1. Sc5HfN5(1 0 1) slab (space group C2/m): DFT-r2SCAN surface energy γ 1.43 J m-2
2. chalcopyrite MgSiP2 (space group I-42d): r²SCAN+rVV10 with independent particles and HSE06's gap, where absorption reaches 1 per μm (remark: 0.89 eV above the gap) optical absorption edge taken at α = 1 μm⁻¹ 2.85 eV
3. V2RuC (space group P63/mmc): DFT-r2SCAN r2SCAN electron-phonon resistivity at 300 K in the lowest-resistivity direction, including any SOC correction 32.00 uOhm cm
4. Li2MgH4 (space group Cmmm): r²SCAN+rVV10 bulk modulus K 30 GPa
5. Ag3TaS4 (space group P-43m): DFT-r2SCAN lattice contribution to the thermal conductivity along a at 300 K (Boltzmann transport, r2SCAN functional) 2.18 W/m·K, b-axis lattice thermal conductivity at 300 K from the Boltzmann transport equation with r2SCAN 2.18 W/m·K, c-axis κ_lat at 300 K from first-principles Boltzmann transport (r²SCAN) 2.18 W/m·K, κ-weighted median phonon MFP (r2SCAN, BTE, 300 K) 85.3 nm, isotopically pure average lattice thermal conductivity at 300 K (r2SCAN, BTE) 2.18 W/m·K, four-phonon scattering fraction for heat-carrying modes at 300 K from the Boltzmann transport equation with r2SCAN 35.0 %
6. HfZr7 (space group P-6m2), spin-orbit: if heavy: the bands' velocities (r²SCAN, with PBEsol's spin-orbit correction) unscreened free-carrier plasma energy (r2SCAN meta-GGA, any SOC correction included) 3.81 eV
7. Mg3V2O8 (space group Cmce): DFT-HSE06 calculated direct band gap 4.97 eV [measured: optical gap = 3.85 eV (fundamental absorption boundary, optical absorption)]
8. Ni5O6 (space group C2/m): Meep, on r²SCAN with the gap of HSE06 wire-grid polarizer extinction ratio at 365 nm 17.2 dB, 365 nm transmittance as a wire-grid polarizer 73 %
9. GaGeO3 (space group C2/c): DFT-r2SCAN calculated band gap 2.51 eV
10. ZnAlSbTe(1 1 2) slab (space group Pmm2): r²SCAN+rVV10 surface energy γ 0.58 J m-2
11. HgIn2GeAs4(1 0 2) slab (space group I-42m): r²SCAN+rVV10 surface energy γ 0.66 J m-2
12. Ca3MgSe4 (space group P4/mmm): HSEsol (remark: without LO-TO splitting) highest optical phonon frequency at Γ 240 1/cm